Computed values

According to DFT (LDA), intermetallic Fe5Co7 (space group P3m1) has a density of states N(E) averaged over approximately EF ± 0.4 eV of 1.666 states/eV per atom, a spin polarisation near the Fermi level of -0.99 % and a largest local magnetic moment (spin contribution) of 1.690 μB.
According to DFT (r2SCAN), Sr4Pt2Cu6PbAs7 (space group Cm) (middle pair) has a density of states N(E) averaged over approximately EF ± 0.4 eV of 0.351 states/eV per atom.
According to optPBE-vdW, Co_Ti (7-fold site) in titanium telluride (Ti5Te4) (space group I4/m) (1 in 15) has a density of states N(E) averaged over approximately EF ± 0.4 eV of 1.010 states/eV per atom.
According to DFT-PBEsol, Cd_Al (6-fold site) in intermetallic Sr2CaAg2Al7 (space group C2/m) (1 in 21) has a density of states N(E) averaged over approximately EF ± 0.4 eV of 0.416 states/eV per atom.
At the DFT-PBEsol level, Be_Ni in fcc Ni (1 in 27) shows a density of states N(E) averaged over approximately EF ± 0.4 eV of 1.465 states/eV per atom, a spin polarisation near the Fermi level of -58.08 %, a net spin magnetic moment per cell of 14.64 μB and a largest local magnetic moment (spin contribution) of 0.633 μB.
At the hybrid DFT (HSE06) level, V_Al^{0} (8-fold site) in intermetallic PtCu2Al2 (space group P3m1) (30-atom cell) shows a density of states N(E) averaged over approximately EF ± 0.4 eV of 0.282 states/eV per atom.
According to r²SCAN+SOC, ordered Ge2.5Si1.5C3 (space group Cm) has a density of states N(E) averaged over approximately EF ± 0.4 eV of 0.101 states/eV per atom.
According to DFT (r2SCAN), Sn_Ge in titanium cobalt germanide (Ti4Co7Ge6) (space group Im-3m) (1 in 12) has a density of states N(E) averaged over approximately EF ± 0.4 eV of 0.748 states/eV per atom.
At the DFT-PBEsol level, O_N (site 4 of 4) in zirconium titanium nitride (ZrTi2N3) (space group P-3m1) (1 in 24) shows a density of states N(E) averaged over approximately EF ± 0.4 eV of 0.374 states/eV per atom.
At the hybrid DFT (HSE06) level, Al_Zn in intermetallic Au3Ag2Zn2 (space group C2/m) (1 in 8) shows a density of states N(E) averaged over approximately EF ± 0.4 eV of 0.213 states/eV per atom.
At the DFT (r2SCAN) level, Ag_Cu (5-fold site) in calcium copper arsenide (CaCu2As2) (space group Cmme) (1 in 12) shows a density of states N(E) averaged over approximately EF ± 0.4 eV of 0.268 states/eV per atom.
At the hybrid DFT (HSE06) level, Ga_Cr in L12 CrPt3 (space group Pm-3m) (1 in 8) (remark: doubtful: the cells may be in different spin or electronic states, so their differences needn't come from the stated change) shows a density of states N(E) averaged over approximately EF ± 0.4 eV of 0.741 states/eV per atom, a spin polarisation near the Fermi level of 35.44 % and a net spin magnetic moment per cell of 20.08 μB.
At the r²SCAN+D3(BJ)-ATM level, fluorite-type PtSn2 (space group Fm-3m) shows a density of states N(E) averaged over approximately EF ± 0.4 eV of 0.321 states/eV per atom.
According to r²SCAN+D3(BJ), V_Ti^{0} (site 3 of 3) in tungsten titanium silicide (W3Ti5Si8) (space group Pmm2) (32-atom cell) has a density of states N(E) averaged over approximately EF ± 0.4 eV of 0.499 states/eV per atom.
According to SG4, Si_Ga (next to 12 Ga) in intermetallic HfGa7 (space group Fm-3m) (1 in 28) has a density of states N(E) averaged over approximately EF ± 0.4 eV of 0.473 states/eV per atom.
According to hybrid DFT (HSE06), Nb2Mo2CN3 (space group P2/m) has a density of states N(E) averaged over approximately EF ± 0.4 eV of 0.188 states/eV per atom.